Simulation summary

When cleavage fracture on a (111) plane decorated with Ru_Rh substitutional defects in Rh (space group Fm-3m) (4.0 Ru per nm² or 1 per 4 primitive cells of the plane, neutral cell, cut between atomic planes 2.19 Å apart) is calculated with r2SCAN (remark: may be of another magnetic state; r2SCAN probably overstates the clean faces' magnetism), the tensile stress across the cleavage plane when rigidly opened by 0.25 Å is 30.7 GPa, the tensile stress across the cleavage plane when rigidly opened by 0.45 Å is 36.0 GPa, the tensile stress across the cleavage plane when rigidly opened by 0.65 Å is 34.0 GPa, the tensile stress across the cleavage plane when rigidly opened by 0.9 Å is 27.8 GPa, the tensile stress across the cleavage plane when rigidly opened by 1.4 Å is 15.6 GPa and the tensile stress across the cleavage plane when rigidly opened by 2.2 Å is 5.06 GPa.
We ran r2SCAN on cleavage on the (111) plane of Ni3Si (space group Pm-3m) (L12 structure, cut between atomic planes 2.00 Å apart, with Ni and Si outermost on both sides) (remark: r2SCAN probably overstates the clean faces' magnetism) and found that its tensile stress across the cleavage plane when rigidly opened by 0.15 Å is 20.5 GPa, its tensile stress across the cleavage plane when rigidly opened by 0.3 Å is 30.8 GPa, its tensile stress across the cleavage plane when rigidly opened by 0.45 Å is 33.2 GPa, its tensile stress across the cleavage plane when rigidly opened by 0.6 Å is 31.3 GPa, its tensile stress across the cleavage plane when rigidly opened by 0.8 Å is 26.7 GPa and its tensile stress across the cleavage plane when rigidly opened by 1.05 Å is 20.8 GPa.
When cleavage on the (0001) plane of BeO (space group P63mc) (wurtzite structure, cut between atomic planes 1.65 Å apart, with Be outermost on one side and O on the other) is calculated with r2SCAN, the tensile stress across the cleavage plane when rigidly opened by 1.4 Å is 41.0 GPa, the tensile stress across the cleavage plane when rigidly opened by 1.9 Å is 22.3 GPa, the tensile stress across the cleavage plane when rigidly opened by 2.6 Å is 6.46 GPa and the tensile stress across the cleavage plane when rigidly opened by 3.6 Å is 1.61 GPa.
When cleavage along a (111) plane decorated with Ni interstitials in Si (space group Fd-3m) (1.95 Ni per nm² or 1 per 4 primitive cells of the plane, neutral cell, cut between atomic planes 2.36 Å apart) is calculated with r2SCAN, the tensile stress across the cleavage plane when rigidly opened by 0.25 Å is 16.3 GPa, the tensile stress across the cleavage plane when rigidly opened by 0.45 Å is 20.0 GPa, the tensile stress across the cleavage plane when rigidly opened by 0.56 Å is 20.5 GPa, the tensile stress across the cleavage plane when rigidly opened by 0.65 Å is 20.2 GPa, the tensile stress across the cleavage plane when rigidly opened by 0.9 Å is 18.7 GPa and the tensile stress across the cleavage plane when rigidly opened by 2.2 Å is 4.48 GPa.